Simulation summary

| crystal | symmetry | system | theory | remark | result |
|---|---|---|---|---|---|
| hafnium titanium telluride HfTiTe4 | Cmmm, #65 | - | r²SCAN | - | N(E) within ~0.2 eV of EF 0.217 states/eV per atom |
| InGaAlSb3 | P3m1 | +0.75% uniaxial strain along [1-100] | r²SCAN | - | atomic volume 31.2 Å3/atom |
| niobium tungsten rhenium sulfide NbWReS6 | - | isolated sheet | HSE06@PBE | - | ionization energy 5.96 eV |
| Mg4PbSiO8 | F-43m | - | SCAN | - | theoretical band gap 2.27 eV |
| BiSbS3 | Immm | at 2 GPa | r2SCAN+D3(BJ) | - | atomic volume 23.4 Å3/atom |
| titanium tantalum vanadium silicide Ti2TaVSi8 | C222, #21 | - | GGA-PBEsol | - | atomic volume 13.6 Å3/atom |
| rock-salt titanium monocarbide | Fm-3m, #225 | - | GGA-PBE | without LO-TO splitting | top zone-centre optical mode 514 cm⁻¹ |
| Rh-Cu-Al compound RhCu2Al6 | C2/m, #12 | uniaxial [100] strain of -2% | GGA-PBE | doubtful | N(E) within ~0.2 eV of EF 0.310 states/eV per atom |
| InGa2Sb2As | P3m1, #156 | - | GGA-PBEsol | - | atomic volume 28.6 Å3/atom |
| hafnium zirconium niobium oxide Hf2ZrNbO8 | Pmm2, #25 | ε_biax = +1.5% in the (001) plane | revTPSS | doubtful | N(E) within ~0.4 eV of EF 0.249 states/eV per atom |
| Pt6PbSi2 | P-6 | - | GGA-PBE | doubtful: it includes the strain energy of another functional's geometry | E_f -0.39 eV atom⁻¹ |
| LiTlSnSb2 | P-4m2 | - | MACE-MPA-0 (machine-learned potential) | without LO-TO splitting | top zone-centre optical mode 267 cm⁻¹ |